r²SCAN gives C on O's site with added H near the interface of amorphous SiO2 on amorphous InGaZnO4 (2.5 Å into the amorphous InGaZnO4 from interface 2) (remark: one site in one model; one charge is only metastable; the glass itself may hold the carrier; includes a wider rearrangement of the stack; its depth differs with its charge; the same calculation in HSE06 missed its lab check) a +1/0 trap level above the valence band edge of amorphous InGaZnO4 of 2.02 eV. TASK gives Ga replacing Hf near the interface of an amorphous HfO2 layer on amorphous InGaZnO4 (5.9 Å into the amorphous HfO2 from interface 2, at a site bonded to 7 O) (remark: one site in one model; a metastable level in HSE06; the glass itself may hold the carrier; involves a charge at which the stack's own anions bond to each other; the same calculation in HSE06 missed its lab check) a +1/0 trap level above the valence band edge of amorphous InGaZnO4 of 0.88 eV. r²SCAN gives nitrogen substituting for oxygen together with added hydrogen near the amorphous Al2O3/amorphous InGaZnO4 interface (2.7 Å into the amorphous InGaZnO4 from interface 2) (remark: one site in one model; a metastable level in HSE06; the glass itself may hold the carrier; the passivant doesn't stay bonded at the defect; includes a wider rearrangement of the stack; an unsure charge correction; its depth differs with its charge; the same calculation in HSE06 missed its lab check) a +4/+3 trap level above the valence band edge of amorphous InGaZnO4 of 0.44 eV.